Calculated properties

With PET-MAD-S 1.6 (machine-learned potential), we obtain for W2CSi [Pmc21] a formation energy of 0.26 eV per atom.
With PBEsol+D3(BJ), we obtain for MgHg2Te3 [I-4m2] (remark: doubtful: it includes the strain energy of another functional's geometry) a formation energy of -0.25 eV per atom.
Calculations on Tl2BaCd2O4 [C2/m] with PBEsol yield a lowest optical phonon at the zone centre (negative if imaginary) of 13.51 cm⁻¹.
Calculations on Li2Pd3Zn [P4/mmm] with HSE06 yield a volume of 13.5 Å³ per atom.